{"compound": "C", "space_group": "Fd-3m, #227", "system": "substitutional Ga dopant, charge +1, spin 1, about C3v symmetry, nucleus: Ga with 4 C at 1.76 to 1.82 Å, part of the defect, 1.82 Å from the atom with the most spin", "method": "HSE06", "remark": "probably depends on the cell's size", "nuclear quadrupole coupling constant (NQCC) of gallium-69 [MHz]": -73.5, "quadrupole asymmetry parameter": 0.00, "∫(ρ↑ − ρ↓) dV over the atom's Voronoi cell [electrons]": 0.138, "PAW-sphere s spin population of the atom [electrons]": -0.011, "PAW-sphere p spin population of the atom [electrons]": 0.203, "integrated d spin density inside the atomic PAW sphere [electrons]": 0.055}
{"compound": "hexagonal GaN", "system": "Tc incorporated on the Ga sublattice, charge +1, spin 1/2, about Cs symmetry, nucleus: Ga with 4 N at 1.93 to 1.98 Å, 3.15 Å from the atom with the most spin, mean of 4 alike", "method": "DD-PBE0 on HSE06 geometries", "nuclear quadrupole coupling constant (NQCC) of gallium-69 [MHz]": 14.7, "∫(ρ↑ − ρ↓) dV over the atom's Voronoi cell [electrons]": 0.003}
{"compound": "β-Ga2O3", "space_group": "C2/m", "system": "Ag on Ga's site, charge 0, spin 1, on the Ga site with 6 O at a mean 2.00 Å, about Cs symmetry, nucleus: Ga with 6 O at 1.93 to 2.06 Å, 3.08 Å from the atom with the most spin, mean of 2 alike", "method": "PBEsol on HSE06 geometries", "nuclear quadrupole coupling constant (NQCC) of gallium-69 [MHz]": -5.07, "∫(ρ↑ − ρ↓) dV over the atom's Voronoi cell [electrons]": 0.000}